Calculated properties

With r2SCAN, we obtain for CuErGe (P6₃mc, no. 186) a density of 9.24 g/cm³, an energy above competing phases of -61 meV/atom and a states at Fermi level of 0.12 per eV per atom.
Calculations on RbMgAs (P4/nmm) with r2SCAN yield a net moment of 0.00 μB/atom.
With r2SCAN+rVV10, we obtain for KGd3O2NBr3 (Fmmm) a largest atomic moment of 6.83 μB, a magnetisation of 0.00 T and a lead of parallel spins over the best other order of -8 meV per magnetic atom.
With r2SCAN+rVV10, we obtain for Pb₄Ca₂SrS₇ (C2/m, no. 12) a theoretical band gap of 2.09 eV.
With r2SCAN, we obtain for the (02-21) surface of δ-Ni2Al3 (P-3m1) (no spin) a work function of 4.23 eV.
Calculations on WRu15Si16 (Fm-3m) with r2SCAN yield an energy of formation of -0.59 eV/atom.
With RPBE, we obtain for AlLa₁₂Ge₈Si₃(001) (Amm2, no. 38) an adsorption energy of N by RPBE of -1.14 eV.
With r2SCAN, we obtain for CdGeO₃ perovskite(112) a surface energy of 1.08 J/m2.